{"compound": "Ta5NbN6", "space_group": "P-62m", "system": "(10-10) face, 9.0 Å film", "method": "DFT-LDA", "remark": "doubtful: it includes the strain energy of another functional's geometry", "surface formation energy [J m⁻²]": 3.87}
{"compound": "Ti4PdPtNi2Si4", "space_group": "Pm", "method": "revTPSS", "N(E) within ~0.4 eV of EF [states/eV per atom]": 0.492}
{"compound": "Pt3Hg", "space_group": "Pm-3m", "system": "(111) face, 9.2 Å film", "method": "WC", "N(E) within ~0.2 eV of EF [states/eV per atom]": 1.077}
{"compound": "Al2GaB3N3P3", "space_group": "P31m", "system": "(10-10) face, 14.3 Å film", "method": "PBE+D3(BJ)", "E_vac − E_CBM [eV]": 3.63}
{"compound": "PbTl2GeTe2", "space_group": "R3m", "system": "sheet, 1 layer", "method": "PBE+D3(BJ)", "average distance from each atom to its closest neighbor [Å]": 2.822, "thickness between the outermost atoms [Å]": 9.327, "cell parameter a [Å]": 4.476}
{"compound": "zinc(II) selenide", "system": "slab model of the (10-10) surface, about 10 Å thick, with S for the outermost Se", "method": "HSE", "theoretical electronic band gap [eV]": 3.06}
{"compound": "Ge2BiSb3Te8", "space_group": "Cm", "system": "isolated sheet, 1 layer", "method": "r2SCAN+rVV10", "theoretical Eg^dir [eV]": 0.672}
{"compound": "La3LuO6", "space_group": "Cm", "system": "(010) face, 7.7 Å film", "method": "r²SCAN", "E_vac − E_CBM [eV]": 0.99}
{"compound": "PtNiSi2", "space_group": "Pmn21", "system": "(100) surface, 5.2 Å film", "method": "r²SCAN", "N(E) within ~0.2 eV of EF [states/eV per atom]": 0.405}
{"compound": "beta-silicon nitride", "system": "carbon-for-nitrogen substitution (site 1 of 2), 1 in 16", "method": "r²SCAN", "remark": "doubtful: it includes the strain energy of another functional's geometry", "energy of substitution [eV]": 3.56}
{"compound": "SrPb", "space_group": "Cmcm", "system": "(010) face, 12.2 Å film", "method": "GGA-PBEsol", "workfunction [eV]": 2.34}
{"compound": "LaBiS3", "space_group": "P3m1", "method": "MACE-MPA-0 (machine-learned potential)", "V/N [Å³ per atom]": 26.3}
{"compound": "MgZn2O3", "space_group": "Imm2", "system": "(010) face, 4.8 Å film", "method": "rigid-ion Morse (force field)", "surface formation energy [J m⁻²]": 1.29}
{"compound": "PbCdS2", "space_group": "Pmn21", "system": "(100) face, 3.9 Å film", "method": "GGA-PBEsol", "average distance from each atom to its closest neighbor [Å]": 2.550, "extent of the slab's atomic coordinates along the surface normal [Å]": 1.882, "shortest nearest-neighbor distance [Å]": 2.504}
{"compound": "fcc lanthanum", "system": "(001) face, 5.1 Å film", "method": "PET-OMAD-S (machine-learned potential)", "surface formation energy [J m⁻²]": 0.59}
{"compound": "A15 Nb3Ir", "system": "tungsten-for-niobium substitution, 1 in 24", "method": "GGA-PBEsol", "cell parameter a [Å]": 5.103, "average distance from the dopant site to its 14 nearest neighbors [Å]": 2.953, "change in average atomic volume [%]": -0.385}